Calculated properties

Within r²SCAN+rVV10, Sr2HfS4 in I-42d is found to have a ΔHf of -2.02 eV atom⁻¹.
monoclinic BiLi5O in #4 was studied in r²SCAN, where its ΔHf equals -1.19 eV atom⁻¹.